{"formula": "amorphous HfO2 with 6.7 OH per nm²", "case": "reaction O-H* + LaCp3 → O-La(C5H5)2* + CpH (LaCp3 = tris(cyclopentadienyl)lanthanum), 1.19 nm² cell, gas at 10 Pa", "xc": "transition-state theory on ωB97M-V//r2SCAN+rVV10", "remark": "r2SCAN+rVV10 missed its lab check on sticking probabilities; one patch of a glass that a learned potential made", "log10 of net reaction events per site per second at 150 °C, disregarding competing reactions": 4.1, "log10 of net reaction events per site per second at 250 °C, disregarding competing reactions": 4.1, "log10 of net reaction events per site per second at 350 °C, disregarding competing reactions": 4.1, "log10 of net reaction events per site per second at 450 °C, disregarding competing reactions": 4.0}
{"formula": "pristine (100) surface of TiN", "case": "reaction [C4H9S]* + SiH3(NSi2H6) → NSi2H6* + [C4H9S]SiH3 at a full inhibitor layer of butanethiol (bound by BuSH → C4H9S* + ½ H2; 5.6 per nm²), less one molecule per cell,, 1.78 nm² supercell, gas pressure 10 Pa", "xc": "transition-state theory on r2SCAN+rVV10", "remark": "not checked against measurements; a higher saddle may lie on the way; an unconfirmed saddle; its electronic state is in doubt; other bonds change too; the reference layer relaxed to a lower form; with estimated vibrations", "log10 of net reaction events per site per second at 150 °C, disregarding competing reactions": -22.0, "log10 of net reaction events per site per second at 250 °C, disregarding competing reactions": -18.5, "log10 of net reaction events per site per second at 350 °C, disregarding competing reactions": -16.1}
{"formula": "a-SiO2 (4.1 OH/nm²)", "case": "reaction O-H* + GaCl3 → O-GaCl2* + HCl at a full inhibitor layer of (dimethylamino)trimethylsilane (bound by SiMe3(NMe2) + H* → SiC3H9* + C2H7N; 2.8 per nm²), 1.45 nm² supercell, gas pressure 10 Pa", "xc": "transition-state theory on rev-vdW-DF2//r2SCAN+rVV10", "remark": "not checked against measurements; includes a rearrangement of the surface; one patch of a glass that a learned potential made; the slab has a lower form; with estimated vibrations", "log10 of net reaction events per site per second at 150 °C, disregarding competing reactions": -5.6, "log10 of net reaction events per site per second at 250 °C, disregarding competing reactions": -4.8, "log10 of net reaction events per site per second at 350 °C, disregarding competing reactions": -4.1}
{"formula": "bare copper(111)", "case": "reaction AlMe2(OiPr) → AlMe(OiPr)* + Me* (AlMe2(OiPr) = isopropoxodimethylaluminium) at a full inhibitor layer of acetylacetone (enol) (bound by Hacac → C5H7O2* + ½ H2; 2.7 per nm²), 1.48 nm² supercell, gas pressure 10 Pa", "xc": "transition-state theory on r2SCAN+rVV10", "remark": "not checked against measurements; from a constrained structure, not a true saddle; the inhibitors move aside, over an unknown barrier; the product can fall back, so it assumes a further step that takes 1 s; the top may be a constrained point on the way into the layer; with estimated vibrations", "log10 of net reaction events per site per second at 150 °C, disregarding competing reactions": -0.9}